Computed values

transition-state theory on optB88-vdW//r²SCAN+rVV10 (no better than guessing on published processes) predicts that the initial uptake of dicarbonyl(cyclopentadienyl)(ethyl)ruthenium after the inhibitor (dimethylamino)trimethylsilane (100 Pa; a full layer wherever it stays) on bare Ru(0001) versus methylated amorphous SiO2 (a model of SiOCH), with 2.8 Si-CH3 and 1.4 OH per nm² (precursor at 10 Pa) (remark: r2SCAN+rVV10 missed its lab check on sticking probabilities; first steps on ideal surfaces, not a film's selectivity; one patch of a glass that a learned potential made; the slab may have a lower form; this approach missed its lab check on selectivity; uptake on Ru(0001) is rough) has a log10 of the uptake rate ratio of Ru(0001) to SiOCH at 150 °C of 11.0, a log10 of the uptake rate ratio of Ru(0001) to SiOCH at 250 °C of 8.2 and a log10 of the uptake rate ratio of Ru(0001) to SiOCH at 350 °C of 6.7.
r2SCAN predicts that Ti6O (P-31m, trigonal) (r2SCAN-relaxed structure) has a mean Fermi velocity v_F of 2.65 ×10⁵ m/s.
LAK on r²SCAN geometries predicts that InGaZnO4 (space group R3m) doped with 1.4×10²¹ cm⁻³ W on 11.1% of the Zn sites (Ga/Zn layer-ordered crystal, periodic neutral dopants on C_s sites, pristine r2SCAN cell, no SOC) (remark: not checked against measurements) has a ΔE_V on doping (host-core aligned) of -0.212 eV, a Bloch spectral weight of the VB edge of 61 %, a W share of the VB edge of 0.4 %, a VBM exchange splitting ΔE_ex (minority − majority) of 0.006 eV, a doping-induced conduction band edge shift (aligned at the host cores) of -0.060 eV and a CBM spectral weight of 99 %.
ωB97X-D3(BJ) predicts that the gas-phase reaction between WO2Cl2 and CH3OH yielding the addition product WO(CH3O)(OH)Cl2 has a Hirshfeld stockholder charge of the first reactant's tungsten atom of 0.78 e, a R_H–O (reacting bond in reactant 2) of 0.96 angstrom and a BO_Mayer(H–O) of the reacting bond in reactant 2 of 0.98.